Q: What does vdW-DF3-opt1 give for a (100) slab of CaMgPt2Al (about 10 Å thick, with Ga for the outermost Al) (remark: doubtful)?
A: The density of states within about 0.2 eV of the Fermi level is 0.396 states/eV per atom.

Task: estimate the r²SCAN result for the (10-10) surface of Y6GaAs2 (P-62m) (20.3 Å film).
Answer: density of states within about 0.2 eV of the Fermi level 1.093 states/eV per atom

Task: estimate the HISS result for the (001) facet of Zr4TaN4 (I4/m) (4.6 Å film).
Answer: density of states within about 0.2 eV of the Fermi level 0.353 states/eV per atom

Q: What does PBEsol give for a (10-10) film of TaCrGe (about 12 Å thick (on the ordered crystal's own axes), with Zr for the outermost Ta)?
A: The density of states within about 0.2 eV of the Fermi level is 0.759 states/eV per atom, the spin polarisation near the Fermi level is -7.85 % and the largest spin moment on one atom is 1.762 μB.

Task: estimate the HSE06 result for the (100) surface of BaZnAlSi2 (I-4m2) (4.4 Å film).
Answer: density of states within about 0.2 eV of the Fermi level 0.724 states/eV per atom

Q: What does EV93 give for the (11-20) facet of Co2AuCuSn4 (P-3m1) (10.1 Å film)?
A: The density of states within about 0.2 eV of the Fermi level is 0.708 states/eV per atom.

Q: What does r²SCAN give for a (0001) slab of Fe2Al (about 10 Å thick ({111} on the underlying cubic axes))?
A: The density of states within about 0.2 eV of the Fermi level is 0.612 states/eV per atom, the spin polarisation near the Fermi level is -34.56 % and the largest spin moment on one atom is 2.570 μB.

Q: What does vdW-DF-cx give for a nanosheet of PtVMoSe6 (Cm) (1 layer)?
A: The density of states within about 0.2 eV of the Fermi level is 0.468 states/eV per atom.

Q: What does HSE06 give for the (110) facet of Ti3Ru (P4/mmm) (6.4 Å film)?
A: The density of states within about 0.2 eV of the Fermi level is 0.736 states/eV per atom.

Task: estimate the LDA result for a (010) slab of CaZr5N6 (about 15 Å thick ({110} on the underlying cubic axes)).
Answer: density of states within about 0.2 eV of the Fermi level 0.317 states/eV per atom

Task: estimate the HSE06 result for the (10-10) surface of Sc3Ru2NiSn3 (P-62m) (6.4 Å film).
Answer: density of states within about 0.2 eV of the Fermi level 0.696 states/eV per atom

Task: estimate the SG4 result for the (100) facet of Ru5Ir4 (I4/mmm) (16.1 Å film).
Answer: density of states within about 0.2 eV of the Fermi level 1.128 states/eV per atom

Task: estimate the LDA result for the (10-10) facet of YNiSn (P-62m) (18.7 Å film).
Answer: density of states within about 0.2 eV of the Fermi level 0.584 states/eV per atom

Task: estimate the r2SCAN+rVV10 result for the (101) facet of Hf4FePt (P4/mcc) (4.2 Å film).
Answer: density of states within about 0.2 eV of the Fermi level 1.097 states/eV per atom

Task: estimate the optB86b-vdW result for the (100) facet of InGeTe3 (P21/m) (11.1 Å film).
Answer: density of states within about 0.2 eV of the Fermi level 0.409 states/eV per atom

Task: estimate the r2SCAN+SOC result for the (110) facet of CuSn2 (Fm-3m) (11.3 Å film) (remark: doubtful).
Answer: density of states within about 0.2 eV of the Fermi level 0.473 states/eV per atom

Task: estimate the r²SCAN result for the (11-20) facet of Ta3MoGa2C2 (P3m1) (4.6 Å film).
Answer: density of states within about 0.2 eV of the Fermi level 0.469 states/eV per atom

Task: estimate the WC result for Au8Sn (I4/mmm).
Answer: density of states within about 0.2 eV of the Fermi level 0.318 states/eV per atom

Task: estimate the LDA result for a (10-10) slab of Zr6Ga2Al (about 13 Å thick (on the ordered crystal's own axes), with In for the outermost Ga).
Answer: density of states within about 0.2 eV of the Fermi level 1.322 states/eV per atom

Task: estimate the HSE12 result for MgIrGe (P4/nmm).
Answer: density of states within about 0.2 eV of the Fermi level 0.330 states/eV per atom

Q: What does optPBE-vdW give for a (110) slab of Y3Au2Zn (about 13 Å thick)?
A: The density of states within about 0.2 eV of the Fermi level is 0.783 states/eV per atom.

Q: What does HSE06 give for the (110) facet of WVO4 (I41md) (7.1 Å film)?
A: The density of states within about 0.2 eV of the Fermi level is 0.175 states/eV per atom.

Q: What does r²SCAN give for Sc5MnCu4 (P4/mmm)?
A: The density of states within about 0.2 eV of the Fermi level is 0.813 states/eV per atom, the spin polarisation near the Fermi level is -17.49 % and the largest spin moment on one atom is 3.755 μB.

Task: estimate the r²SCAN result for the (100) facet of Ta2Nb (I4/mmm) (11.5 Å film).
Answer: density of states within about 0.2 eV of the Fermi level 1.064 states/eV per atom